DFT-PBEsol predicts that Ti4AlSiN2 (space group P-6m2) has a bulk elastic modulus of 178 GPa.

DFT-PBEsol predicts that MgGa$_{4}$P$_{4}$S (space group R3m) (remark: doubtful) has a static dielectric constant of 11.7.